Simulation summary

antipolar o-ZrO2 (Pbca) with uncompensated V_O on 4.69% of O sites, Zr32O61 supercell, cell shape and volume relaxed to zero stress; HSE06 on r2SCAN+rVV10 geometries (remark: not checked against measurements); highest occupied state relative to that of the ferroelectric Pca2_1 phase (anion alignment) 0.15 eV; E_CBM − E_CBM(polar Pca21 phase), aligned at the anions -0.15 eV
C adatom on a freestanding 2H-MoTe2 monolayer; rev-vdW-DF2 (remark: the same atoms are lower as another defect; not checked against measurements); formation energy when neutral (from graphite) 4.76 eV
orthorhombic germanium monoselenide, Zr_{Ge}; r2SCAN+rVV10; Bader charge on Zr for defect charge state q = +2 1.93 e; Bader charge on Zr for defect charge state q = +1 1.73 e
BCl3 on GaN(0001) terminated by a 3:1 mix of OH and H2O on the top Ga atoms, associative (non-dissociative) adsorption at 0.95 nm⁻²; r2SCAN+rVV10 (remark: the slab has an unscreened polarization field; the surface is metastable, as it has a lower form; at best metastable, as a reacted form is lower in r2SCAN+rVV10; a bond of the surface opens); adsorption-induced deformation energy of the surface 2.59 eV; adsorbate distortion energy 2.66 eV; adsorbate-slab interaction energy, excluding deformation energies -6.99 eV; non-local dispersion part of the adsorption energy -0.37 eV; ΔZPE of adsorption 0.03 eV; highest harmonic wavenumber of the adsorbate 1261 cm⁻¹
amorphous InGaZnO4, O atom (bonded to 2 Ga and 2 Zn; 3.31 Å from the defect) at interstitial H (charge -1; as a hydroxyl; nearest metals Ga at 2.4 Å, Ga at 2.5 Å, Ga at 2.7 Å, In at 2.8 Å and Ga at 2.9 Å); HSE06 on r2SCAN geometries (remark: such values missed their lab check; a learned potential made the glass; it may ionize in a larger cell; metals trap two of the electrons, and in HSE06 such forms are almost never as stable as charge +1; the sign means little, as η is near 1); C_Q (e²qQ/h) of ¹⁷O -1.60 MHz
gas-phase reaction SH2 → S + H2; CCSD(T)//PBE0-D3(BJ) (remark: not checked against measurements); ΔrH(298 K) 291.2 kJ mol⁻¹
non-crystalline In–Ga–Zn oxide with [In]:[Ga]:[Zn] = 1:3:6, Ga atom (bonded to 4 O; 3.66 Å from the defect) at an O vacancy holding one H (charge -1; as H on metal; the missing O was bonded to 2 Ga and 2 Zn; nearest metals Ga at 1.8 Å, Ga at 2.2 Å, Zn at 2.4 Å, Zn at 2.6 Å and Zn at 2.9 Å); r2SCAN (remark: such values missed their lab check; a learned potential made the glass; metals trap two of the electrons, and in HSE06 such forms are almost never as stable as charge +1); ⁷¹Ga quadrupolar coupling constant C_Q 13.5 MHz; EFG asymmetry parameter η 0.42
unsupported 5-cation-layer ZrO2 (111) slab cleaved from the cubic Fm-3m phase, 2 H2O(ads) per side per cell, cell area 45 Å²; LDA on r2SCAN+rVV10 geometries (remark: not checked against measurements; the film left that phase as it relaxed, and what it became depends on the search); surface excess energy per unit area relative to the parent crystal and gaseous H2O at 0 K, averaged over both sides 0.123 J/m²; relative energy (references: bulk monoclinic P21/c and free H2O, 0 K) 129.1 meV per cation
gas-phase dissociative electron attachment e⁻ + B(vinyl)2 → B(vinyl)⁻ + C2H3; B2GP-PLYP-D3(BJ)//ωB97X-D3(BJ) (remark: not checked against measurements; spin-contaminated); Eth (thermochemical, 0 K) 3.48 eV
reaction cyclo[CH2CH2CH2CH2CH2CH2CHCH]* → cyclo[CH2CH2CH2CHCH2CH2CHCH]* + H* on IrAl(110); non-spin-polarized r2SCAN+rVV10//rev-vdW-DF2 in VASP (remark: the same calculation in rev-vdW-DF2 missed its lab check; these minima needn't be the lowest); forward energy barrier measured from the nearest reactant-side minimum along the reaction path 0.761 eV; Ea,rev from the local minimum directly following the TS 0.328 eV
amorphous SiO2 with 4.1 OH per nm², reaction OH* + MeSH → SMe* + H2O (MeSH = methanethiol), 1.45 nm² cell, gas at 10 Pa; transition-state theory on rev-vdW-DF2//r2SCAN+rVV10 (remark: this method missed its lab check on sticking probabilities; one patch of a glass that a learned potential made; the adsorbed and transition states count from slightly different forms of the surface; the reference surface relaxed to a lower form; the slab has a lower form); Arrhenius Ea of the reaction from the adsorbed state at 250 °C 1.62 eV; log10 of the rate constant from the adsorbed state in s⁻¹ at 250 °C -4.8
gaseous Ni(EtCp)H, name: (ethylcyclopentadienyl)hydridonickel; ωB97M-V//ωB97X-D3(BJ) (remark: not checked against measurements); ionization energy (adiabatic) 7.59 eV; vertical detachment energy of the anion 1.57 eV